{"formula": "the aqueous cleavage of the Sc-O bond of ScF2(H2O)-OSc(OH)2(H2O) (a cluster model of Sc2O3) by F⁻", "case": "3 further explicit waters, etchant at 1 mol/L, a path on which the metal first binds the new group", "xc": "PBE0-D3(BJ)/SMD//B3LYP-D4", "remark": "this method missed its lab check; includes the metal's uptake of water; the metal may hold too few waters; forms with a further bridge, which can be much lower, were left out", "G(reactant complex) − G(separated reactants) at 25 °C [kJ mol⁻¹]": -41.7, "ΔG‡(TS1) vs. separated reactants (Sc–F formation, 25 °C) [kJ mol⁻¹]": -15.9, "Gibbs free energy of the intermediate (bond intact, new non-water ligand on the metal) relative to the separated reactants at 25 °C [kJ mol⁻¹]": -77.2, "Gibbs free energy change ΔG on going from the separated reactants to the second TS (Sc–O scission) at 25 °C [kJ mol⁻¹]": -31.0, "product-complex free energy at 25 °C, referenced to the free reactants [kJ mol⁻¹]": -51.8}
{"formula": "gas-phase reaction [InMe2F]2 → 2 InMe2F", "xc": "CCSD(T)//PBE0-D3(BJ)", "dissociation enthalpy ΔH at 298 K [kJ mol⁻¹]": 195.4}
{"formula": "clean (0001) surface of ruthenium", "case": "surface Ru atom (bonded to 9 Ru, and to C of the adsorbate; 0.1 Å above the adsorbate-free surface's top heavy atom) beside the adsorbed product of the step Me* → CH2* + H* (earlier: Me is adsorbed alone), surface coverage 0.99 nm⁻²", "xc": "r²SCAN ΔSCF on r²SCAN+rVV10 geometries", "remark": "the product may have lower forms", "Ru 3d5/2 core-level binding energy (CLBE, Fermi-level reference, aligned to one measured peak) [eV]": 279.77, "ΔE_B(Ru 3d5/2) relative to the substrate line [eV]": -0.22, "initial-state part of BE(Ru 3d5/2) − BE(substrate Ru 3d5/2) [eV]": -0.17, "screening component of the substrate-referenced ruthenium 3d5/2 binding-energy shift [eV]": -0.05}
{"formula": "BI₃/Mo(110) adsorption system", "xc": "RPBE//rev-vdW-DF2", "remark": "the same calculation in rev-vdW-DF2 missed its lab check; some starts fell apart, so it may be short-lived", "E_ads (negative if bound) [eV]": -0.37, "ΔE_form with HI, BH₃ and H₂ gases as the energy reference [eV]": -1.83}
{"formula": "gas-phase electron-impact dissociative ionization RuF(CO) + e⁻ → CO⁺ + RuF + 2e⁻", "xc": "CCSD(T)//ωB97X-D3(BJ)", "remark": "not checked against measurements", "thermodynamic energy threshold E_thr at 0 K [eV]": 16.06}
{"formula": "ferroelectric orthorhombic HfO₂", "case": "N–vacancy defect pair (N_O–V_O), lowest-energy configuration for each charge state", "xc": "HSE06", "remark": "not checked against measurements", "defect relaxation volume in charge state +1 at E_F = E_VBM [Å^3]": 1.3, "relaxation volume ΔV_rel of the +1 charge state, Fermi energy at the conduction band edge [Å^3]": 2.7, "biaxial strain coefficient of the formation energy ((001) plane, tensile strain positive) in charge state +1, Fermi energy at the valence-band maximum [meV/%]": 38, "formation energy strain slope, uniaxial tension ∥ [100], q = +1, E_F − E_VBM = 0 [meV/%]": 9}
{"formula": "intermediate in the gas-phase ligand-exchange reaction Hf(CH₃O)₄ + BH₃ → HfH(CH₃O)₃ + BH₂OCH₃", "case": "singlet state, after bond formation but before bond cleavage", "xc": "ωB97M-V//ωB97X-D3(BJ)", "remark": "not checked against measurements", "relative enthalpy ΔH at 298 K (isolated reactants taken as zero) [kJ mol⁻¹]": -131.5}
{"formula": "dissociative attachment process e + SiClBr₂ → Cl + SiBr₂⁻ in the gas phase", "xc": "CCSD(T)//ωB97X-D3(BJ)", "remark": "not checked against measurements", "thermodynamic energy threshold E_thr at 0 K [eV]": 1.35}
{"formula": "4H-SiC", "sg": "P63mc", "case": "interstitial Fe, net spin 2 μB at charge +2 and 3 μB at charge +1, in a metastable form at charge +2", "xc": "DD-r²SCAN", "remark": "a lower electronic state was found; such values missed their lab check", "Franck–Condon shift d_FC in charge state +2, from the geometry of charge state +1 [eV]": 0.41, "Huang-Rhys parameter for charge state +2, from the relaxed geometry of charge state +1": 7.0, "effective phonon energy at charge +2, +2/+1 configuration coordinate [meV]": 52, "Franck–Condon shift d_FC in charge state +1, from the geometry of charge state +2 [eV]": 0.42, "Huang-Rhys parameter for charge state +1, from the relaxed geometry of charge state +2": 7.2, "effective phonon energy at charge +1, +2/+1 configuration coordinate [meV]": 51}
{"formula": "the gas-phase reaction HfI4 + Si(OSiH3)3 → HfI3 + SiI(OSiH3)3", "case": "second reactant: a molecular model of an E′ centre, which is a threefold Si with an unpaired electron; surface modeled: silica", "xc": "PBE0-D3(BJ)//ωB97X-D3(BJ)", "remark": "not checked against measurements; strong spin-orbit coupling is left out", "enthalpy of reaction at 298 K [kJ mol⁻¹]": 9.9}
{"formula": "bare α-Al2O3(0001)", "case": "C atom (bonded to 2 H, N and C; one of 4 alike) of intact adsorbed SiH2(NEt2)2, coverage 0.73 per nm²", "xc": "r²SCAN ΔSCF on r²SCAN+rVV10 geometries", "remark": "its lab check passed, but had no case like this; partly dissociated, with a bond stretched by over 18%", "C 1s XPS binding energy referred to the vacuum level of the surface before adsorption and calibrated to a single measured peak [eV]": 290.56}
{"formula": "2H-MoS₂", "sg": "P6₃/mmc", "case": "Cl–H defect pair (Cl_S–Hᵢ), 2H polytype, at the measured lattice, charge 0, Cs symmetry, local vibrational mode: the highest of 5, mainly a stretch of Mo-H", "xc": "r2SCAN", "anharmonic fundamental wavenumber without mode coupling [cm-1]": 2033, "anharmonic first-overtone frequency [cm-1]": 3961, "anharmonic fundamental ν_01 after H → D isotopic substitution [cm-1]": 1466, "anharmonic isotopic frequency ratio ν_H/ν_D": 1.387, "(ν_anh − ν_harm)/ν_harm [%]": -4.7}
{"formula": "HfO₂:(Al,F) in the polar Pca2₁ phase, 6.25% cation-site Al and 3.12% anion-site F", "case": "cell and ions relaxed to zero stress, single Hf₃₀Al₂O₆₂F₂ SQS cell, single-domain state, 1 along the long axis, 3 along P measured from the fluorite phase", "xc": "HSE06", "remark": "not checked against measurements", "elastic stiffness coefficient c11 (Voigt notation) [GPa]": 311, "elastic stiffness coefficient c22 (Voigt notation) [GPa]": 402, "elastic stiffness coefficient c33 (Voigt notation) [GPa]": 404, "elastic stiffness coefficient c23 (Voigt notation) [GPa]": 132, "elastic stiffness coefficient c13 (Voigt notation) [GPa]": 84, "elastic stiffness coefficient c12 (Voigt notation) [GPa]": 118}
{"formula": "reaction CO* → C* + O* on Si-terminated C54-TiSi2(111)", "xc": "optB88-vdW//rev-vdW-DF2", "remark": "the same calculation in rev-vdW-DF2 missed its lab check; the surface itself rearranges; a much lower path may exist; only an estimate, as no saddle converged", "activation barrier relative to the adsorbed reactant [eV]": 0.97, "energy of the activated complex relative to the reactant in the gas phase [eV]": -0.32}
{"formula": "Si(100)-2×1 with the dangling bond of every dimer atom saturated by one H", "case": "etch step (*Si)2(*SiH)Si(NH2) + HF(g) → (*Si)2SiF(NH2) + *SiH2 (HF breaking the Si-Si dimer bond), simulation cell of 1.18 nm²", "xc": "rev-vdW-DF2//r²SCAN+rVV10", "remark": "not checked against measurements", "reactant adsorption energy (negative if bound) [eV]": -0.56, "energy of the product state with respect to the non-interacting reactants [eV]": -1.37}
{"formula": "gas-phase dissociation ZrCpCl⁻ → ZrCp + Cl⁻", "xc": "ωB97M-V//ωB97X-D3(BJ)", "remark": "not checked against measurements; a ground state's spin is unsure", "0 K dissociation energy [eV]": 2.73}